monoclinic TlSbP2Se6 (P2_1); r2SCAN+rVV10 shifted to the HSE06 gap; n_b(589 nm) 3.37; n(589 nm) at 7° from the a axis 3.48; refractive index at 589 nm nearly normal to the ab plane 3.81
Cs2Sn2Sb2Te (C2/m); r2SCAN+rVV10; Te 5p-band center vs. E_F (occupied states) -2.11 eV